Computed values

CuGaTeSe (I2_12_12_1, #24), platinum on the copper site (PtCu)
functional: r2SCAN+rVV10, against HSE06's band edges
acceptor ionisation energy (E_A − E_V): 0.77 eV
deepest defect transition level, from the nearer of the VBM and CBM: 0.45 eV
defect emission peak energy: 0.68 eV
classical carrier capture barrier ΔE_b: 1.33 eV

Be2Sn2AsP3 (C2, #5), nickel on the tin site (NiSn)
functional: r2SCAN, against HSE06's band edges
acceptor ionisation energy (E_A − E_V): 0.26 eV
deepest defect transition level, from the nearer of the VBM and CBM: 0.53 eV
defect emission peak energy: 0.81 eV
classical carrier capture barrier ΔE_b: 1.21 eV

tetraarsenic triselenide (As4Se3) (Pnma, #62), gallium on the arsenic site (GaAs)
functional: r2SCAN+rVV10, against HSE06's band edges
acceptor ionisation energy (E_A − E_V): 1.38 eV
deepest defect transition level, from the nearer of the VBM and CBM: 0.66 eV

CuZn2AlTe4 (I-42m, #121), lithium on the aluminum site (LiAl)
functional: r2SCAN, against HSE06's band edges
acceptor ionisation energy (E_A − E_V): 0.11 eV
deepest defect transition level, from the nearer of the VBM and CBM: 0.40 eV

SmBi2O4Br (P4/mmm, #123), silver on the bismuth site (AgBi)
functional: r2SCAN, against HSE06's band edges
remark: 4f levels left out
acceptor ionisation energy (E_A − E_V): 1.22 eV
deepest defect transition level, from the nearer of the VBM and CBM: 0.98 eV

Al2CS (I-42d, #122), lithium on the aluminum site (LiAl)
functional: r2SCAN, against HSE06's band edges
acceptor ionisation energy (E_A − E_V): 1.60 eV
deepest defect transition level, from the nearer of the VBM and CBM: 0.92 eV
defect emission peak energy: 1.01 eV
classical carrier capture barrier ΔE_b: 0.44 eV

Sc2GeTe4 (C2/m, #12), phosphorus on the tellurium site (PTe)
functional: a hydrogen-like model (on r2SCAN+rVV10's band mass)
remark: a hydrogen-like estimate
acceptor ionisation energy (E_A − E_V): 0.00 eV
deepest defect transition level, from the nearer of the VBM and CBM: 0.00 eV

Ag2Ga2Te3S (C2, #5), germanium on the sulfur site (GeS)
functional: r2SCAN+rVV10, against HSE06's band edges
acceptor ionisation energy (E_A − E_V): 0.84 eV
deepest defect transition level, from the nearer of the VBM and CBM: 0.60 eV